First-principles data

Task: estimate the PBEsol result for CrAu8Ag2 (P-1) (remark: not the ground state).
Answer: a-axis lattice constant 4.956 Å, cell parameter along the b axis 4.977 Å, c-axis lattice parameter 7.599 Å, ρ_calc 16.65 g/cm³, avg. NN distance rNN 2.824 Å and separation of the closest pair of atoms 2.795 Å

Q: What does r2SCAN give for the (111) surface plane of Al2Y6C (Fm-3m) (11.1 Å film)?
A: The avg. NN distance rNN is 2.605 Å, the extent of the slab's atomic coordinates along the surface normal is 8.551 Å and the separation of the closest pair of atoms is 2.365 Å.

Task: estimate the N12-SX result for a free-standing 2D crystal of CoCl3.
Answer: electron affinity χ 4.39 eV

Q: What does PBEsol give for the (110) surface plane of GaRhSb (F-43m) (8.6 Å film)?
A: The E_surf is 1.00 J/m^2.

Task: estimate the PBEsol result for Pt7MnSi2 (I4/mmm) (remark: not the ground state).
Answer: heat of formation -0.58 eV atom⁻¹

Q: What does v2-sregTM give for Hf2Si (P-62m)?
A: The D(E) averaged from about 0.2 eV below to about 0.2 eV above EF is 0.410 states/eV per atom.

Q: What does WC give for EuB6 (Pm-3m)?
A: The D(E) averaged from about 0.4 eV below to about 0.4 eV above EF is 0.523 states/eV per atom, the DOS spin polarization near EF is 91.79 % and the largest local magnetic moment (spin contribution) is 6.873 μ_B.

Task: estimate the MACE-MPA-0 (machine-learned potential) result for the (010) surface of Mg2Ir3Zn3 (Amm2) (17.8 Å film).
Answer: E_surf 1.31 J/m^2